With r2SCAN on HSE06 geometries, we obtain for a S_O center in bixbyite In2O3 (Ia-3) (charge +3, spin 1/2, about C1 symmetry) (remark: this charge is never the stable one) a sum of In atomic spin populations of 0.01 electrons, a sum of O atomic spin populations of 0.60 electrons and a sum of S atomic spin populations of 0.39 electrons.